When a slab model of the orthorhombic Pca21 HfO2 (001) surface (free-standing, 3 cation layers) (c-axis polarization, per 26 Å² cell: 1 extra F⁻ on the positive side, 1 F in place of O on the negative side) is calculated with r2SCAN+rVV10 (remark: not checked against measurements), the surface stress f along the 5.01 Å cell axis (f > 0 for tension) is 1.74 N/m, the surface stress perpendicular to the 5.01 Å cell edge (tensile positive) is -0.58 N/m and the magnitude of the surface shear stress along the 5.01 Å cell edge is 2.57 N/m.
When the reaction Ru(cymene)(tmm)* → Ru(CH2C(CH)CH2)(cymene)* + H* on Ru(0001) precovered with 10.1 H per nm² (1.59 nm² cell, cymene: p-cymene, tmm: trimethylenemethane) is calculated with rev-vdW-DF2 (remark: this method missed its lab check on clean surfaces' barriers; the search may have missed a lower arrangement of the layer; the clean surface's value is doubtful), the transition-state destabilisation relative to the clean surface, both energies referenced to the gas (positive = less stable) is 0.21 eV.
We ran HSE06 on r2SCAN geometries on an In atom (bonded to 6 O at 2.13 to 2.40 Å) in amorphous multicomponent oxide with In, Ga and Zn cations in a mole ratio of 3:1:2 (quenched, defect-free, sample ID 7) (remark: such values missed their lab check, which had only other elements; a learned potential made the glass) and found that its indium-115 quadrupolar coupling C_Q is 218 MHz.
We ran rev-vdW-DF2//r2SCAN+rVV10 on the reaction O-SiHMe2* + H2O → O-SiMe2(OH)* + H2 (co-reactant's ligand exchange; following O-H* + SiH2Me2 → O-SiHMe2* + H2; the grafted Si is bonded to one O of the surface) on amorphous SiO2 surface with an OH density of 4.1 nm⁻² (lateral cell area of 1.45 nm²) (remark: not checked against measurements; one patch of a glass that a learned potential made) and found that its adsorption energy before reaction, E(adsorbed) − E(separated) is -0.47 eV, its reaction energy after desorption of the gaseous product, relative to the separated reactants is -1.24 eV, its reaction energy for the lowest-energy site found, between separated reactants and separated products is -1.31 eV, its product-complex energy relative to the separated reactants (products adsorbed, not yet desorbed) is -1.28 eV and its desorption energy of the gaseous product is 0.04 eV.
When an isolated pair of neutral Be and Br atoms (lowest electronic state found, the interaction energy over the bare nuclei's repulsion) is calculated with scalar-relativistic r2SCAN (remark: not checked against measurements), the screening function χ at an internuclear separation of 0.35 Å is 0.149, the screening function χ at an internuclear separation of 0.4 Å is 0.124, the screening function χ at an internuclear separation of 0.45 Å is 0.102, the screening function χ at an internuclear separation of 0.5 Å is 0.0834, the screening function χ at an internuclear separation of 0.6 Å is 0.0574 and the screening function χ at an internuclear separation of 0.7 Å is 0.0412.
We ran RPBE//rev-vdW-DF2 on the decomposition CH2NH2* → CH2NH* + H* over MnP-structured RhSi (011), Si termination, axes b < a < c (remark: not checked against measurements) and found that its reaction energy for separately adsorbed reactants and products is 0.21 eV.
We ran r2SCAN-D4//ωB97X-D3(BJ) on gaseous FeOBr2⁻ (sextet, anion of: dibromooxoiron) (remark: the quartet is spin-contaminated, so the true gap may differ much) and found that its electronic energy of the quartet relative to the sextet is 0.51 eV.
When a shorted capacitor of polar (Pca21) Hf0.5Zr0.5O2 (111) between Ru(0001) electrodes (6 cation planes thick, ordered alloy, hcp Ru strained to fit the film, abrupt single-domain model, polarization counted from cubic fluorite, with 1/2 O removed and 1/2 F added for each outermost cation at its top interface, polarized away from the top interface) is calculated with LDA on r2SCAN+rVV10 geometries (remark: not checked against measurements), the out-of-plane E-field in the film (negative if depolarizing) is 2.8 MV/cm.
We ran DFT-r2SCAN on the inversion domain boundary of the type IDB* on (10-10) in GaAs [P63mc] and found that its expansion normal to the fault plane is 0.077 angstrom.
When a Zn atom (bonded to 4 O; 2.43 Å from the defect) at interstitial H (charge -1; as a hydroxyl; nearest metals Zn at 2.4 Å, Zn at 2.4 Å, Zn at 2.6 Å, Ga at 2.7 Å and Ga at 2.8 Å) in amorphous multicomponent oxide with In, Ga and Zn cations in a mole ratio of 1:3:6 is calculated with DFT-r2SCAN (remark: not checked against measurements; a learned potential made the glass; metals trap two of the electrons, and in HSE06 such forms are almost never as stable as charge +1; includes a lasting rearrangement of the glass; without the cell's charged background, about 0.2 eV higher per unit of positive charge; with the core hole its sign may differ), the Zn 1s binding energy shift in the initial-state approximation, relative to the Zn mean in the pristine film is 0.07 eV and the initial-state Zn 1s core-level binding energy shift relative to the same atom in the defect-free structure is -0.07 eV.
When hydrogen at an interstitial site near the junction of monoclinic-phase HfO2(001) and amorphous SiO2 (site in a-SiO2 at 0.5 Å from interface no. 2, bound to 1 O in the +1 state and to 2 Hf in the -1 state) is calculated with DFT-HSE06 (remark: one site in one model; a metastable level; the H stays a proton, with its electrons on the stack's own atoms; this method missed its lab check), the optical level for charge 0 to +1, above the valence-band maximum of monoclinic HfO2 is 3.81 eV, the E_rel (q: 0 → +1, after the vertical transition) is 1.19 eV and the 1D configuration coordinate offset ΔQ, charge states +1/0 is 4.1 amu^½ Å.
When an O atom (neighbours Ga at 1.78 Å (which has 4 O), Ga at 1.79 Å (3 O); 2.83 Å from the defect) at interstitial H (charge -1; as H on metal; nearest metals Ga at 1.6 Å, Ga at 3.3 Å, Zn at 3.5 Å, Zn at 3.5 Å and Ga at 3.6 Å) in a-InGaZnO4 (low density, 4.75 g/cc) is calculated with LAK on r2SCAN geometries (remark: such values missed their lab check; a learned potential made the glass; usually not the lowest form at this charge; includes a lasting rearrangement of the glass; the sign means little, as η is near 1), the ¹⁷O NMR quadrupolar coupling parameter C_Q is 4.71 MHz and the electric field gradient asymmetry parameter is 0.94.
We ran CCSD(T)//ωB97X-D3(BJ) on Cl-atom loss on electron ionization of gaseous WF2Cl (products: WF2⁺ + Cl + 2 e⁻) (remark: not checked against measurements) and found that its thermochemical threshold Eth(0 K) is 12.43 eV.
We ran rev-vdW-DF2 with HSE06 band edges on the Fe_i defect in zinc-blende boron nitride (each chemical potential set to the energy per atom of the pure element) (remark: a lower state may be missing; not checked against measurements) and found that its formation energy ΔEf with the Fermi level at the center of the bandgap is 12.79 eV and its defect charge state q (EF at midgap) is 1 e.
We ran r2SCAN+rVV10 on dimethylaluminium chloride adsorbed on adsorbate-free Nb(110) (molecular adsorbate, areal density 0.81 nm⁻²) (remark: at best metastable, as a reacted form is lower in r2SCAN+rVV10) and found that its net QTAIM charge of the adsorbate is -0.69 e and its change in surface work function due to the adsorbate is -0.22 eV.
We ran DFT-HSE06 on non-defect Zr-O bond near the interface of a-SiO2 covered by a-ZrO2 (2.1 Å into the amorphous ZrO2 from interface 1, total charge 0, reaction: Zr-O + H2O → Zr-OH + H-O) (remark: one path at one site in one model; the bonds that change differ from those named; an end point may not be fully relaxed; may include a change elsewhere in the stack; not checked against measurements) and found that its energy change from the isolated neutral site and gaseous H2O to the initial state is -0.32 eV.